{"formula": "ZnS", "sg": "F4̄3m", "case": "mode I cleavage on (111), with a stepped cut in a cell of 7.63 × 7.63 Å at 60°", "xc": "HSE06 on r²SCAN geometries", "remark": "not checked against measurements; may depend on the slab's thickness", "relaxed cleavage energy (sum over both faces, most stable structure found in r2SCAN) [J/m²]": 1.411}
{"formula": "a-InGaZnO₄", "case": "In atom (neighbours O at 2.06, 2.08, 2.15 and 2.27 Å; nearest metal Ga at 3.08 Å; 1.99 Å from the defect) with the most spin in its sphere at an O vacancy (charge +1; the missing O was bonded to 2 In, 1 Ga and 1 Zn; nearest metals In at 2.0 Å, Zn at 2.2 Å, Ga at 2.3 Å, In at 2.8 Å and Zn at 3.2 Å)", "xc": "r2SCAN", "remark": "not checked against measurements; a learned potential made the glass; it may ionize in a larger cell; this method's Ga and In couplings were 30 to 70% too small in two measured radicals; the isotropic part lacks core polarization; this form is never the stable one in HSE06", "isotropic hyperfine parameter a for In-115 [MHz]": 3032, "principal value of A(¹¹⁵In) with the smallest magnitude [MHz]": 2963, "¹¹⁵In HFCC (intermediate-magnitude principal component) [MHz]": 2966, "largest-magnitude principal value of the ¹¹⁵In hyperfine tensor [MHz]": 3165}
{"formula": "methylated amorphous SiO₂ with 2.8 × 10¹⁴ Si-CH₃/cm² and 1.4 × 10¹⁴ OH/cm² (SiOCH model)", "case": "butylphosphonic acid adsorbed, 1.45 nm² cell", "xc": "ωB97M-V//r²SCAN+rVV10", "remark": "not checked against measurements; one patch of a glass that a learned potential made; the slab may have a lower form", "E_ads of the molecule (negative = bound) [eV]": -1.29}
{"formula": "clean m-HfO₂(1̄11) surface with an adsorbed Ta_3 cluster", "case": "lowest heaped or upright form", "xc": "r²SCAN+rVV10", "shortest Ta-Ta bond length in the cluster [Å]": 2.53, "shortest distance to a surface O atom [Å]": 2.06, "Q_Bader of the cluster [e]": 0.77, "μ_spin(cluster), Hirshfeld [μB]": 0.7, "binding energy of the cluster to the surface, relative to the free cluster in the same frozen geometry (positive if bound) [eV]": 5.30}
{"formula": "bond-breaking step CH₂OH* → CHOH* + H* on oxygen-precovered ruthenium (0001), 3.9 O nm⁻²", "case": "1.02 nm² cell", "xc": "rev-vdW-DF2", "remark": "this method missed its lab check on clean surfaces' barriers", "activation energy from the adsorbed reactant [eV]": 0.44, "activation barrier for the back reaction starting from separately adsorbed products [eV]": 0.63, "difference in gas-referenced transition-state energy between the covered and clean surfaces (covered − clean) [eV]": 0.34}
{"formula": "Si", "sg": "Fd3̄m", "case": "ordered alloy formed by replacing 1 out of every 2 Si atoms with Ge, neutral SiGe cell of symmetry F-43m, in shear on (111) along [11-2], other stresses relaxed", "xc": "r2SCAN", "remark": "not checked against measurements; earlier instabilities weren't tested", "ideal shear strength τ_max (first peak of true stress vs. strain) [GPa]": 8.03, "engineering shear strain at peak shear stress [%]": 31.5, "ideal shear strength change (τ_alloy − τ_host)/τ_host [%]": -15.1}
{"formula": "Cu", "sg": "Fm3̄m", "case": "(111) cleavage with In replacing Cu atoms at the fracture plane, 4.52 In per nm² or 1 per 4 primitive cells of the plane, neutral cell, cut between atomic planes 2.06 Å apart, with In on the relaxed surface after cleaving", "xc": "r2SCAN", "net Bader charge of indium [e]": 0.36, "shortest indium-copper distance [Å]": 2.623, "vertical position of In with respect to the outermost host atom (positive outward) [Å]": 0.70}